Relaxed structures from a DFT study of these cases:
- (cyclopentadienyl)tris(dimethylamido)hafnium adsorbed on a full inhibitor layer of 1-octanethiol (bound by OctSH + OH* → C8H17S* + H2O; 4.2 per nm²) on amorphous HfO2 with 6.7 OH per nm²
- the reaction [C8H17S]* + HfCp(NMe2)3 → NMe2* + [C8H17S]Hf(C5H5)(NMe2)2 (HfCp(NMe2)3 = (cyclopentadienyl)tris(dimethylamido)hafnium) at a full inhibitor layer of 1-octanethiol (bound by OctSH + OH* → C8H17S* + H2O; 4.2 per nm²) on amorphous HfO2 with 6.7 OH per nm²
- the reaction O-H* + HfCp(NMe2)3 → O-Hf(C5H5)(NMe2)2* + HNMe2 (HfCp(NMe2)3 = (cyclopentadienyl)tris(dimethylamido)hafnium) at a full inhibitor layer of 1-octanethiol (bound by OctSH + OH* → C8H17S* + H2O; 4.2 per nm²) on amorphous HfO2 with 6.7 OH per nm²
- (cyclopentadienyl)tris(dimethylamido)hafnium adsorbed on a full inhibitor layer of 1-octanethiol (bound by OctSH + OH* → C8H17S* + H2O; 4.2 per nm²), less one molecule per cell, on amorphous HfO2 with 6.7 OH per nm²
- the reaction [C8H17S]* + HfCp(NMe2)3 → NMe2* + [C8H17S]Hf(C5H5)(NMe2)2 (HfCp(NMe2)3 = (cyclopentadienyl)tris(dimethylamido)hafnium) at a full inhibitor layer of 1-octanethiol (bound by OctSH + OH* → C8H17S* + H2O; 4.2 per nm²), less one molecule per cell, on amorphous HfO2 with 6.7 OH per nm²
- the reaction O-H* + HfCp(NMe2)3 → O-Hf(C5H5)(NMe2)2* + HNMe2 (HfCp(NMe2)3 = (cyclopentadienyl)tris(dimethylamido)hafnium) at a full inhibitor layer of 1-octanethiol (bound by OctSH + OH* → C8H17S* + H2O; 4.2 per nm²), less one molecule per cell, on amorphous HfO2 with 6.7 OH per nm²

They can include metastable forms and reference structures, such as a clean host or a free molecule. Learned potentials proposed many of the starting structures, and made any amorphous part.

A slab (C43H101Hf29N3O59S4), relaxed in r2SCAN+rVV10 with the first 49 atoms held:
239
Lattice="11.0452 0 0 -0.3012 10.8186 0 0 0 37.5" pbc="T T F"
H 3.936 6.808 6
O 4.147 7.473 6.655
H 0.503 1.544 7.021
H 2.618 3.776 7.005
O 1.034 0.885 7.479
O 1.971 3.436 7.627
H 6.892 8.544 7.691
O 1.544 9.102 7.87
O 9.528 8.735 8.066
Hf 3.057 7.979 8.209
H 4.377 10.627 8.22
O 2.018 6.307 8.3
O 4.565 9.685 8.312
O 6.901 8.257 8.61
Hf -0.088 9.996 8.559
O 10.165 4.413 8.75
Hf 2.333 1.742 8.914
O 4.261 1.958 8.916
Hf 1.026 4.792 8.981
H 6.879 6.044 8.958
O 9.872 0.572 9.287
O 6.962 5.309 9.578
O 7.571 2.533 9.751
Hf 8.725 8.243 9.782
O 1.72 0.124 9.932
Hf 5.617 9.168 10.042
O 1.548 3.061 10.13
Hf 8.717 4.309 10.109
O 3.958 7.954 10.117
Hf 5.618 2.347 10.356
O 9.403 6.454 10.39
O 10.53 9.066 10.431
O 5.564 0.263 10.567
Hf 8.797 1.012 10.78
O 7.66 9.826 10.836
O 0.983 5.385 10.872
O 5.046 4.194 10.951
O 6.887 7.56 10.973
O 9.74 2.813 11.216
Hf 6.206 5.764 11.69
O 1.466 8.172 11.661
Hf 0.733 10.249 11.7
Hf -0.152 6.857 11.828
Hf 0.517 3.438 11.92
O 7.726 4.499 11.956
O 4.279 2.079 12.061
O 6.846 1.814 12.203
Hf 3.387 7.977 12.179
O 5.192 9.052 12.168
O 9.969 0.191 12.266
O 1.011 1.495 12.359
O 4.184 6.127 12.357
Hf 5.142 0.293 12.645
O 10.281 5.027 12.598
O 2.795 10.19 12.553
Hf 7.378 8.698 12.739
Hf 4.052 3.948 12.831
O 9.404 8.108 12.772
O 2.081 4.027 13.172
O 6.767 6.891 13.471
O 6.687 10.462 13.48
Hf 7.48 3.17 13.571
O 5.807 4.349 13.641
O 0.438 9.916 13.716
O 0.373 6.858 13.899
Hf 10.804 1.085 14.002
O -0.023 3.159 14.227
O 2.97 8.102 14.229
O 8.877 1.782 14.273
O 4.441 0.054 14.584
Hf 10.246 5.136 14.586
Hf 10.142 8.616 14.726
O 3.881 2.796 14.814
O 8.284 4.727 14.84
O 7.944 8.764 14.839
Hf 2.214 10.062 14.756
O 6.536 1.908 14.969
H 5.685 5.052 15.029
Hf 7.924 0.166 15.115
O 1.587 1.221 15.113
Hf 1.91 3.356 15.14
O 3.21 5.25 15.217
Hf 7.494 6.691 15.368
Hf 1.874 6.823 15.364
O 9.627 10.542 15.372
O 9.503 6.841 15.598
O 0.76 5.029 15.841
O 0.915 8.622 15.833
Hf 4.899 1.486 15.933
O 5.806 5.538 15.923
O 6.64 0.104 16.697
H 7.623 2.891 16.867
Hf 4.145 5.077 17.037
H 6.168 10.066 17.133
S 3.323 10.342 17.144
O 2.71 3.475 17.168
O 2.848 6.78 17.197
H 9.12 8.894 17.312
S 7.004 7.698 17.658
C 7.282 3.273 17.83
H 7.446 4.353 17.822
H 2.975 7.457 17.873
H 9.945 2.46 18.014
S 5.47 3.005 17.953
H 2.176 3.435 17.972
H 9.634 6.593 18.247
C 8.594 8.46 18.17
H 0.369 8.226 18.365
H 1.374 10.351 18.543
C 2.394 10.716 18.672
H 2.666 0.984 18.775
H 9.657 4.009 18.795
H 8.346 9.297 18.831
C 9.512 2.926 18.912
C 9.482 7.464 18.894
H 7.844 1.542 18.971
C 8.02 2.624 18.981
H 1.141 2.311 19.234
H 5.093 10.394 19.205
C -0.197 8.027 19.282
H 6.628 5.192 19.435
S 4.358 5.982 19.354
H 0.428 6.043 19.799
H 8.948 7.105 19.781
H 3.108 8.998 19.767
H 10.727 8.993 19.793
H 7.619 2.997 19.93
C 3.081 10.089 19.88
H 0.811 3.886 19.963
C 10.262 2.456 20.149
C 0.697 2.804 20.109
C 4.499 10.601 20.102
H 4.788 0.873 20.211
C 5.838 5.3 20.178
C 0.563 7.061 20.19
H 1.641 7.247 20.155
H 10.139 1.372 20.272
H 3.41 2.588 20.448
H 7.188 10.201 20.532
H 5.573 4.31 20.555
H 6.675 7.147 20.828
H 2.465 10.295 20.766
H 9.808 2.916 21.037
H 5.175 8.879 21.182
C 6.341 6.208 21.283
C 5.195 9.97 21.296
H 1.453 1.29 21.438
C 1.464 2.385 21.354
C 2.9 2.891 21.373
H 2.9 3.986 21.356
H 8.305 5.299 21.427
H 6.956 0.718 21.536
C 6.635 10.441 21.451
C 0.102 7.114 21.645
H 10.054 7.187 21.693
H 9.336 9.97 21.829
H 0.07 5.006 22.042
H 5.517 6.454 21.958
C 7.474 5.577 22.093
H 0.486 8.033 22.108
H 0.941 2.759 22.244
H 6.733 3.553 22.225
H 4.643 10.2 22.216
H 1.63 5.753 22.312
C 0.551 5.904 22.453
H 3.703 1.287 22.583
C 3.671 2.379 22.579
H 4.698 2.744 22.597
H 7.302 8.731 22.572
C 7.354 9.825 22.642
H 9.175 0.519 22.826
H 7.874 6.33 22.785
C 8.813 10.245 22.755
C 7.029 4.364 22.902
H 8.976 3.522 23.294
H 5.005 8.208 23.446
H 3.192 2.694 23.512
H 6.132 4.634 23.473
H 2.917 10.01 23.472
H 6.825 10.095 23.568
C 8.083 3.828 23.859
C 0.233 6 23.94
H 3.095 6.384 23.918
H 9.488 8.514 23.87
C 9.514 9.604 23.945
H 7.213 1.863 24.022
H 10.562 9.904 24.007
H 10.203 6.169 24.065
C 5.03 7.45 24.213
H 0.117 3.874 24.354
H 0.727 6.882 24.366
H 1.981 8.799 24.365
C 2.451 9.786 24.445
H 8.408 4.633 24.531
C 4.018 6.496 24.47
H 1.719 4.566 24.609
H 1.642 10.518 24.593
C 7.577 2.656 24.69
C 0.647 4.758 24.716
H 4.851 0.623 24.779
H 9.032 9.885 24.884
H 9.453 1.669 25.042
C 6.058 7.261 25.163
H 6.962 7.849 25.235
H 6.703 2.984 25.269
N 3.398 9.83 25.537
C 8.624 2.076 25.633
C 4.428 5.705 25.574
C 4.29 0.323 25.678
H 3.519 1.091 25.844
H 0.432 4.86 25.782
H 7.591 0.192 25.971
H 3.865 4.897 26.016
C 5.685 6.181 26.004
H 9.052 2.883 26.239
Hf 3.974 8.078 26.396
H 4.98 0.34 26.523
C 8.063 0.994 26.547
H 0.938 8.949 26.592
H 6.255 5.801 26.839
H 0.182 7.359 26.816
H 8.841 0.546 27.168
H 7.298 1.403 27.213
C 0.925 8.062 27.227
N 2.24 7.468 27.311
H 7.129 7.994 27.53
H 1.578 5.508 27.804
N 5.191 8.716 27.903
C 2.232 6.311 28.181
H 0.557 8.367 28.22
H 3.238 5.895 28.293
C 6.577 8.559 28.279
H 7.069 9.536 28.392
H 3.437 9.636 28.639
C 4.487 9.497 28.91
H 4.938 10.495 29.021
H 1.875 6.571 29.189
H 6.678 8.038 29.243
H 4.517 9.011 29.896

A slab (C32H78Hf28O59S4), relaxed in r2SCAN+rVV10 with the first 49 atoms held:
201
Lattice="11.0452 0 0 -0.3012 10.8186 0 0 0 35" pbc="T T F"
H 3.936 6.808 6
O 4.147 7.473 6.655
H 0.503 1.544 7.021
H 2.618 3.776 7.005
O 1.034 0.885 7.479
O 1.971 3.436 7.627
H 6.892 8.544 7.691
O 1.544 9.102 7.869
O 9.528 8.735 8.066
Hf 3.057 7.979 8.209
H 4.377 10.627 8.22
O 2.018 6.307 8.3
O 4.565 9.685 8.311
O 6.901 8.257 8.61
Hf -0.088 9.996 8.559
O 10.165 4.413 8.75
Hf 2.333 1.742 8.914
O 4.261 1.958 8.916
Hf 1.026 4.792 8.981
H 6.879 6.044 8.958
O 9.872 0.572 9.287
O 6.962 5.309 9.578
O 7.571 2.533 9.751
Hf 8.725 8.243 9.782
O 1.72 0.124 9.932
Hf 5.617 9.168 10.042
O 1.548 3.061 10.13
Hf 8.717 4.309 10.109
O 3.958 7.954 10.117
Hf 5.618 2.347 10.356
O 9.403 6.454 10.389
O 10.53 9.066 10.431
O 5.564 0.263 10.567
Hf 8.797 1.012 10.78
O 7.66 9.826 10.836
O 0.983 5.385 10.872
O 5.046 4.194 10.951
O 6.887 7.56 10.973
O 9.74 2.813 11.216
Hf 6.206 5.764 11.69
O 1.466 8.172 11.661
Hf 0.733 10.249 11.7
Hf -0.152 6.857 11.828
Hf 0.517 3.438 11.92
O 7.726 4.499 11.956
O 4.279 2.079 12.061
O 6.846 1.814 12.203
Hf 3.387 7.977 12.179
O 5.192 9.052 12.168
O 9.971 0.191 12.265
O 1.01 1.498 12.36
O 4.183 6.128 12.358
Hf 5.142 0.294 12.646
O 10.283 5.028 12.599
O 2.796 10.191 12.554
Hf 7.379 8.701 12.738
Hf 4.051 3.944 12.828
O 9.403 8.107 12.772
O 2.079 4.037 13.176
O 6.767 6.893 13.467
O 6.686 10.464 13.483
Hf 7.478 3.17 13.573
O 5.806 4.353 13.632
O 0.436 9.918 13.717
O 0.371 6.859 13.9
Hf 10.803 1.085 14.004
O -0.023 3.16 14.229
O 2.968 8.102 14.227
O 8.876 1.78 14.271
O 4.444 0.069 14.585
Hf 10.249 5.138 14.588
Hf 10.14 8.618 14.73
Hf 2.219 10.067 14.749
O 3.883 2.797 14.791
O 8.285 4.728 14.842
O 7.943 8.764 14.837
O 6.541 1.922 14.983
H 5.667 5.059 15.03
Hf 7.919 0.168 15.12
O 1.583 1.226 15.114
Hf 1.913 3.356 15.14
O 3.207 5.238 15.252
Hf 7.494 6.689 15.358
Hf 1.872 6.831 15.368
O 9.623 10.542 15.381
O 9.5 6.842 15.603
O 0.761 5.029 15.845
O 0.911 8.621 15.837
Hf 4.895 1.507 15.937
O 5.799 5.548 15.917
O 6.615 0.104 16.688
H 7.694 2.945 16.972
Hf 4.151 5.103 17.056
H 6.151 10.07 17.133
S 3.291 10.365 17.122
O 2.757 3.456 17.158
O 2.903 6.833 17.163
H 9.165 8.711 17.507
S 6.936 7.699 17.628
H 3.011 7.448 17.898
S 5.488 3.022 17.964
C 7.316 3.181 17.969
H 2.313 3.318 18
H 7.548 4.232 18.166
H 9.536 6.353 18.248
H 9.951 2.319 18.336
C 8.555 8.262 18.297
H 1.238 10.401 18.364
C 2.271 10.664 18.605
H 2.62 0.916 18.821
H 7.706 1.234 18.779
C 7.901 2.28 19.041
C 9.295 7.127 18.987
H 0.269 7.907 18.995
H 8.333 9.056 19.016
H 4.875 9.806 19.237
C 9.391 2.506 19.264
H 6.444 5.375 19.449
H 9.564 3.561 19.52
S 4.083 5.851 19.471
H 2.68 8.79 19.582
H 8.61 6.666 19.709
C 10.564 7.56 19.717
C 2.807 9.86 19.782
H 0.506 5.651 19.923
H 0.98 1.863 19.986
H 7.374 2.462 19.983
H 9.879 0.569 20.075
C 4.273 10.129 20.093
H 4.743 0.391 20.195
C 5.725 5.622 20.231
C 9.922 1.621 20.385
H 10.335 8.419 20.361
C 0.085 6.43 20.574
H 6.016 6.612 20.594
H 6.702 8.9 20.56
H 2.187 10.077 20.659
C 0.288 1.967 20.833
H 5.523 3.619 20.99
H 0.326 3.023 21.129
H 7.935 4.414 21.116
H 10.303 5.956 21.122
H 1.995 7.309 21.051
H 9.248 1.707 21.248
H 4.435 8.357 21.294
C 4.773 9.4 21.333
C 5.804 4.611 21.361
C 6.293 9.425 21.433
H 6.651 10.461 21.359
H 2.878 1.347 21.648
C 1.14 6.874 21.578
H 0.735 0.044 21.696
H 2.08 4.962 21.819
C 7.22 4.593 21.931
H 8.637 7.983 21.862
C 0.768 1.102 21.99
H 5.085 4.87 22.145
H 0.72 7.67 22.209
H 4.329 9.837 22.235
H 7.461 5.591 22.32
C 2.166 1.458 22.475
C 1.639 5.737 22.458
H 8.813 9.619 22.466
H 7.271 2.556 22.633
H 2.19 2.519 22.749
C 8.357 8.646 22.689
C 6.84 8.793 22.705
H 0.06 1.197 22.824
H 9.593 3.54 22.769
H 6.383 7.804 22.847
C 7.456 3.564 23.027
H 0.789 5.271 22.978
H 3.534 6.611 22.951
H 2.291 10.364 23.406
C 2.675 6.183 23.482
C 8.87 3.644 23.589
H 6.537 9.392 23.573
C 2.611 0.609 23.658
H 6.73 3.713 23.835
H 3.577 4.237 23.813
H 10.004 7.977 23.949
H 3.626 0.859 23.976
H 9.035 4.647 24.004
C 8.92 8.1 23.994
H 2.258 6.997 24.088
H 9.072 1.598 24.224
H 8.484 7.125 24.229
C 3.135 5.052 24.392
H 1.947 0.756 24.513
H 0.264 2.745 24.471
C 9.171 2.603 24.657
H 8.694 8.768 24.829
H 2.295 4.635 24.952
H 3.882 5.391 25.113
C 10.558 2.755 25.27
H 8.416 2.664 25.451
H 10.634 3.741 25.741
H 10.827 0.678 25.83
C 10.873 1.669 26.289
H 0.824 1.792 26.717
H 10.152 1.683 27.11

A slab (C32H78Hf28O59S4), relaxed in r2SCAN+rVV10 with the first 49 atoms held:
201
Lattice="11.0452 0 0 -0.3012 10.8186 0 0 0 35" pbc="T T F"
H 3.936 6.808 6
O 4.147 7.473 6.655
H 0.503 1.544 7.021
H 2.618 3.776 7.005
O 1.034 0.885 7.479
O 1.971 3.436 7.627
H 6.892 8.544 7.691
O 1.544 9.102 7.87
O 9.528 8.735 8.066
Hf 3.057 7.979 8.209
H 4.377 10.627 8.22
O 2.018 6.307 8.3
O 4.565 9.685 8.312
O 6.901 8.257 8.61
Hf -0.088 9.996 8.559
O 10.165 4.413 8.75
Hf 2.333 1.742 8.914
O 4.261 1.958 8.916
Hf 1.026 4.792 8.981
H 6.879 6.044 8.958
O 9.872 0.572 9.287
O 6.962 5.309 9.578
O 7.571 2.533 9.751
Hf 8.725 8.243 9.782
O 1.72 0.124 9.932
Hf 5.617 9.168 10.042
O 1.548 3.061 10.13
Hf 8.717 4.309 10.109
O 3.958 7.954 10.117
Hf 5.618 2.347 10.356
O 9.403 6.454 10.389
O 10.53 9.066 10.431
O 5.564 0.263 10.567
Hf 8.797 1.012 10.78
O 7.66 9.826 10.836
O 0.983 5.385 10.872
O 5.046 4.194 10.951
O 6.887 7.56 10.973
O 9.74 2.813 11.216
Hf 6.206 5.764 11.69
O 1.466 8.172 11.661
Hf 0.733 10.249 11.7
Hf -0.152 6.857 11.828
Hf 0.517 3.438 11.92
O 7.726 4.499 11.956
O 4.279 2.079 12.061
O 6.846 1.814 12.203
Hf 3.387 7.977 12.179
O 5.192 9.052 12.168
O 9.967 0.171 12.252
O 0.998 1.495 12.365
O 4.149 6.141 12.373
O 10.307 5.038 12.625
O 2.8 10.191 12.575
Hf 5.111 0.309 12.672
Hf 4.023 3.945 12.759
O 9.389 8.099 12.774
Hf 7.362 8.713 12.752
O 2.06 4.102 13.184
O 6.756 6.891 13.431
Hf 7.417 3.189 13.594
O 5.786 4.407 13.557
O 6.624 10.461 13.56
O 0.421 9.882 13.732
O 0.391 6.891 13.918
Hf 10.718 1.043 13.983
O -0.052 3.122 14.239
O 8.807 1.76 14.26
O 2.99 8.131 14.269
O 4.337 0.311 14.601
O 3.882 2.979 14.615
Hf 10.383 5.139 14.598
Hf 10.097 8.591 14.731
O 8.372 4.731 14.752
O 7.928 8.697 14.835
Hf 2.23 10.123 14.763
O 1.536 1.142 15.042
O 6.488 2.036 15.079
Hf 1.928 3.161 15.097
Hf 7.808 0.242 15.182
H 5.494 5.053 15.194
Hf 7.512 6.594 15.271
O 9.531 10.529 15.362
Hf 1.906 6.984 15.504
O 9.546 6.802 15.643
O 1.113 5.016 15.694
O 5.796 5.614 15.945
O 0.899 8.618 15.918
Hf 4.743 1.712 16.076
H 7.618 3.567 16.6
O 6.374 0.162 16.678
H 9.832 2.8 16.673
O 2.979 2.778 16.829
O 3.286 6.575 16.836
H 5.875 10.165 17.16
S 2.857 10.759 17.324
S 6.777 7.583 17.509
H 10.59 0.675 17.682
H 0.797 1.88 17.695
H 2.82 3.244 17.708
C 7.516 3.536 17.68
C 9.865 2.71 17.77
H 4.43 8.953 17.837
Hf 4.721 5.751 17.866
H 8.086 1.477 17.955
S 5.734 3.3 18.05
C 10.878 1.628 18.143
H 10.22 3.678 18.149
H 7.803 4.517 18.069
H 9.077 7.713 18.18
C 8.435 2.473 18.259
H 2.783 8.616 18.331
C 3.553 9.388 18.321
H 8.213 9.227 18.485
C 8.159 8.141 18.592
S 2.715 4.629 19.077
H 5.158 0.843 19.216
H 8.388 2.485 19.353
H 5.955 10.31 19.429
H 7.39 5.753 19.598
O 4.988 6.589 19.64
C 0.026 1.433 19.652
C 3.881 9.827 19.744
H 10.365 10.152 19.715
C 5.056 10.79 19.844
H 1.091 1.284 19.864
H 9.239 0.326 19.967
C 7.964 7.752 20.046
H 3.332 2.563 20.148
H 9.076 5.898 20.092
C 10.305 0.239 20.218
H 10.783 2.353 20.172
H 4.252 6.406 20.233
H 2.991 10.289 20.19
C 8.059 6.258 20.299
H 4.094 8.914 20.31
H 6.985 8.102 20.38
C 3.317 3.607 20.478
H 8.72 8.286 20.636
H 4.348 3.882 20.714
H 6.756 4.026 21.046
H 6.28 1.348 21.215
C 5.658 0.445 21.264
H 1.377 3.646 21.407
C 10.443 0.077 21.729
H 4.722 0.752 21.746
C 2.426 3.761 21.702
H 8.392 3.843 21.653
C 7.627 5.861 21.703
H 7.049 10.02 21.693
C 7.438 4.355 21.841
H 6.672 6.355 21.919
H 0.46 0.004 21.992
H 9.686 9.947 22.032
H 2.523 4.779 22.097
H 5.518 9.275 22.103
C 6.064 10.227 22.129
H 8.749 1.341 22.205
H 10.302 2.163 22.337
H 2.593 1.734 22.386
H 8.349 6.234 22.439
C 9.793 1.213 22.509
C 2.765 2.742 22.785
H 3.835 2.796 23.02
H 6.544 2.878 23.128
C 6.885 3.917 23.193
H 5.991 4.512 23.425
H 7.045 0.82 23.601
H 9.807 1.024 23.584
C 6.25 10.66 23.576
H 0.889 2.901 23.819
H 8.018 9.484 23.872
H 5.269 10.807 24.049
C 1.956 2.918 24.064
H 8.768 3.435 24.099
C 7.88 4.03 24.343
H 8.223 5.065 24.44
H 6.553 8.714 24.445
C 7.075 9.677 24.396
H 2.158 3.908 24.49
H 2.064 0.858 24.675
C 2.273 1.848 25.103
H 3.349 1.869 25.307
H 6.965 2.52 25.602
H 10.598 2.451 25.615
C 7.294 3.56 25.668
H 8.241 0.301 25.757
C 7.369 10.188 25.8
H 10.895 0.743 25.879
H 6.425 4.162 25.946
C 0.009 1.739 26.311
H 6.445 10.394 26.346
C 1.51 1.996 26.417
H 7.95 9.471 26.383
H 8.021 3.63 26.479
H 1.675 3.003 26.822
H 1.928 1.302 27.154
H 9.285 1.626 27.576
C 10.354 1.831 27.66
H 10.469 2.827 28.093
H 10.776 1.114 28.369

A slab (C43H101Hf29N3O59S4), relaxed in r2SCAN+rVV10 with the first 49 atoms held:
239
Lattice="11.0452 0 0 -0.3012 10.8186 0 0 0 37.5" pbc="T T F"
H 3.936 6.808 6
O 4.147 7.473 6.655
H 0.503 1.544 7.021
H 2.618 3.776 7.005
O 1.034 0.885 7.479
O 1.971 3.436 7.627
H 6.892 8.544 7.691
O 1.544 9.102 7.87
O 9.528 8.735 8.066
Hf 3.057 7.979 8.209
H 4.377 10.627 8.22
O 2.018 6.307 8.3
O 4.565 9.685 8.312
O 6.901 8.257 8.61
Hf -0.088 9.996 8.559
O 10.165 4.413 8.75
Hf 2.333 1.742 8.914
O 4.261 1.958 8.916
Hf 1.026 4.792 8.981
H 6.879 6.044 8.958
O 9.872 0.572 9.287
O 6.962 5.309 9.578
O 7.571 2.533 9.751
Hf 8.725 8.243 9.782
O 1.72 0.124 9.932
Hf 5.617 9.168 10.042
O 1.548 3.061 10.13
Hf 8.717 4.309 10.109
O 3.958 7.954 10.117
Hf 5.618 2.347 10.356
O 9.403 6.454 10.39
O 10.53 9.066 10.431
O 5.564 0.263 10.567
Hf 8.797 1.012 10.78
O 7.66 9.826 10.836
O 0.983 5.385 10.872
O 5.046 4.194 10.951
O 6.887 7.56 10.973
O 9.74 2.813 11.216
Hf 6.206 5.764 11.69
O 1.466 8.172 11.661
Hf 0.733 10.249 11.7
Hf -0.152 6.857 11.828
Hf 0.517 3.438 11.92
O 7.726 4.499 11.956
O 4.279 2.079 12.061
O 6.846 1.814 12.203
Hf 3.387 7.977 12.179
O 5.192 9.052 12.168
O 9.981 0.177 12.241
O 1.012 1.496 12.367
O 4.149 6.145 12.369
O 10.297 5.043 12.619
O 2.799 10.183 12.583
Hf 5.134 0.319 12.673
Hf 4.021 3.95 12.751
O 9.377 8.112 12.802
Hf 7.354 8.685 12.772
O 2.056 4.114 13.176
O 6.781 6.862 13.442
O 5.781 4.41 13.542
Hf 7.416 3.206 13.583
O 6.65 10.452 13.55
O 0.424 9.876 13.734
O 0.384 6.89 13.92
Hf 10.723 1.04 13.972
O -0.054 3.12 14.213
O 8.819 1.778 14.258
O 3.006 8.119 14.287
O 4.346 0.323 14.584
O 3.868 2.997 14.604
Hf 10.358 5.143 14.593
Hf 10.088 8.577 14.75
Hf 2.247 10.13 14.742
O 8.34 4.756 14.759
O 7.867 8.656 14.922
O 1.534 1.136 15.049
O 6.478 2.04 15.016
Hf 1.915 3.166 15.081
Hf 7.81 0.267 15.168
H 5.389 5.165 15.215
Hf 7.471 6.584 15.334
O 9.511 10.512 15.329
Hf 1.899 6.968 15.499
O 1.081 4.998 15.669
O 9.544 6.797 15.651
O 5.673 5.763 15.935
O 0.902 8.611 15.922
Hf 4.755 1.761 16.055
H 7.689 3.508 16.528
O 6.385 0.231 16.638
H 9.891 2.868 16.64
O 2.996 2.835 16.81
O 3.133 6.445 16.939
H 5.967 10.414 17.349
S 2.968 10.781 17.314
H 10.599 0.638 17.413
H 0.836 1.806 17.536
H 4.744 9.094 17.473
C 7.586 3.484 17.609
C 9.928 2.667 17.724
H -0.032 6.731 17.74
H 2.798 3.034 17.766
H 8.161 1.418 17.884
S 6.883 6.886 17.918
C 10.916 1.529 17.969
S 5.81 3.303 17.991
H 7.881 4.464 17.989
Hf 4.557 5.697 18.086
C 3.947 9.469 18.126
C 8.493 2.419 18.19
H 10.3 3.586 18.195
H 0.927 5.305 18.23
H 3.266 8.631 18.238
H 0.41 8.795 18.543
C 0.425 6.201 18.588
H 2.17 7.162 18.648
H 5.755 0.905 19.02
H 8.014 8.718 18.957
H 6.526 10.332 19.102
H 8.431 2.432 19.282
H 10.669 5.905 19.258
N 1.385 7.063 19.29
C 7.469 7.852 19.341
C 0.105 1.159 19.428
H 9.766 10.135 19.378
H 1.09 0.681 19.496
S 2.973 4.018 19.477
C 0.803 8.4 19.488
C 4.449 9.877 19.509
O 4.128 6.7 19.649
C 5.656 10.807 19.577
H 3.799 1.794 19.84
H 6.552 8.206 19.809
H 1.56 9.081 19.872
C 10.132 0.198 20.028
H 9.13 0.636 20.048
H 0.166 2.068 20.03
H 9.321 6.973 19.973
H 4.659 8.938 20.028
H 3.616 10.346 20.045
H 0.508 4.175 20.18
H 0.008 8.335 20.228
H 8.202 4.933 20.277
C 8.31 7.1 20.357
C 3.72 2.666 20.492
H 6.68 5.7 20.672
H 4.737 2.963 20.756
C 7.76 5.759 20.849
C 6.355 0.38 20.997
H 7.087 1.196 20.952
C 0.181 4.356 21.2
H 10.209 4.767 21.18
Hf 2.702 6.336 21.216
H 8.403 7.772 21.22
H 2.019 1.753 21.436
H 7.6 9.782 21.437
H 0.223 10.292 21.434
C 10.214 10.582 21.438
H 5.485 0.803 21.497
C 2.868 2.38 21.727
H 0.105 3.381 21.697
H 9.661 9.677 21.706
H 4.792 4.662 21.762
H 5.527 7.23 21.808
H 5.992 9.18 21.769
C 6.625 10.069 21.843
N 1.101 5.216 21.908
H 3.804 9.091 21.952
H 2.313 10.052 22.034
H 2.449 3.322 22.087
C 8.028 5.588 22.339
N 2.044 7.971 22.256
H 9.295 1.271 22.409
H -0.024 1.627 22.444
C 2.834 9.166 22.436
C 10.287 0.824 22.506
H 6.829 3.802 22.461
C 4.491 5.381 22.514
H 4.03 0.758 22.585
H 8.559 3.514 22.608
H 9.065 5.87 22.557
C 4.973 6.729 22.587
H 0.048 7.447 22.72
C 3.617 1.722 22.884
C 7.753 4.201 22.899
H 7.405 6.312 22.873
C 0.851 8.091 23.08
H 0.487 9.123 23.091
H 4.472 2.349 23.167
C 0.805 5.095 23.331
C 6.776 10.431 23.314
H 7.529 0.604 23.403
H 10.362 0.4 23.51
H 3.021 9.358 23.503
H 10.812 5.374 23.557
H 0.927 4.049 23.656
H 8.606 9.356 23.662
H 1.949 0.757 23.815
C 3.953 5.067 23.794
H 5.78 10.522 23.768
H 1.466 5.709 23.936
C 4.727 7.202 23.883
H 7.163 8.43 24.011
C 2.719 1.485 24.092
H 3.496 4.131 24.075
H 1.064 7.83 24.128
C 7.605 9.427 24.106
H 4.942 8.197 24.245
H 2.181 2.406 24.347
C 7.605 4.234 24.415
H 6.505 2.397 24.539
C 4.091 6.186 24.616
H 6.77 4.9 24.663
H 8.223 2.221 24.838
H 8.505 4.681 24.858
C 7.361 2.868 25.037
H 4.095 0.131 25.051
C 3.485 1.004 25.319
H 0.797 10.352 25.39
H 4.192 1.786 25.62
H 3.734 6.269 25.634
C 7.724 9.801 25.578
H 8.206 10.775 25.7
H 2.098 9.371 26.027
H 6.737 9.864 26.044
H 8.309 9.068 26.135
C 1.437 10.212 26.268
C 2.587 0.639 26.5
C 7.102 2.935 26.535
H 1.932 1.488 26.734
H 6.229 3.558 26.747
H 6.919 1.944 26.957
H 7.953 3.371 27.063
H -0.015 8.953 27.286
H 3.207 0.48 27.389
C 0.568 9.857 27.467
H -0.131 10.665 27.696
H 1.179 9.688 28.357
